DFT results

With DFT-PBEsol, we obtain for CoNiAl3 (Imm2) a calculated energy gap of 0.00 eV.